| crystal | case | theory | remark | shortest bond length Ga-C [Å] | longest bond length Ga-C [Å] | shortest bond length Ga-O (to the surface) [Å] | longest bond length Ga-O (to the surface) [Å] | height above the adsorbate-free surface's top heavy atom [Å] |
|---|---|---|---|---|---|---|---|---|
| surface-hydroxylated m-HfO2(-111) (2.3 OH_t and 2.3 OH_br per nm²) | Ga atom (in C4H10Ga; bonded to 2 C, and to 2 O of the surface) of the adsorbed product of the step O-H* + GaEt3 → O-GaEt2* + C2H6, coverage 0.76 × 10¹⁴ cm⁻² | r²SCAN+rVV10 | the product may have lower forms | 1.97 | 1.99 | 1.91 | 1.97 | 0.9 |